Simulation summary

InAgBr$_{4}$ (space group I$\bar{4}$), at 3 gigapascals | HISS+SOC | volume: 29 Å³ per atom
HfTiSe2Te2 (space group P-3m1) | optB88-vdW | volume: 27 Å³ per atom